Simulation summary

[r2SCAN on HSE06 geometries] wurtzite aluminum nitride, V_{N}-Zr_{Al} pair, charge -1, spin 1/2, about Cs symmetry, nucleus: Al with 3 N at 1.92 to 1.95 Å, 2.85 Å from the atom with the most spin, mean of 2 alike (remark: the isotropic part lacks core polarization): isotropic ²⁷Al hyperfine coupling a = 205 MHz, axial ²⁷Al hyperfine coupling b (A∥ = a + 2b) = 14.7 MHz